First-principles data

When TiMoRu2 (space group P4/mmm) is calculated with DFT-PBEsol, the electronic density of states near the Fermi level (within about 0.2 eV) is 0.753 states/eV per atom and the mean Fermi velocity ⟨v<sub>F</sub>⟩ is 4.357 10⁵ m/s.
When WMoP₂I₂ (space group #187) is calculated with r²SCAN+rVV10, the electronic density of states near the Fermi level (within about 0.2 eV) is 0.661 states/eV per atom.
When Hf<sub>2</sub>SiGe (space group Pmmm) is calculated with DFT (LDA), the electronic density of states near the Fermi level (within about 0.2 eV) is 0.443 states/eV per atom and the mean Fermi velocity ⟨v<sub>F</sub>⟩ is 4.497 10⁵ m/s.
When CuPbO<sub>2</sub> (space group P4mm) is calculated with vdW-DF-cx (remark: doubtful: it relaxed to a cell whose proportions differ from the given one's by over 8%), the electronic density of states near the Fermi level (within about 0.2 eV) is 0.397 states/eV per atom, the mean Fermi velocity ⟨v<sub>F</sub>⟩ is 4.177 10⁵ m/s, the G<sub>H</sub> is 56.10 GPa, the Young's modulus (Voigt–Reuss–Hill average) is 146.6 GPa and the Poisson's ratio ν<sub>H</sub> in the Hill approximation is 0.307.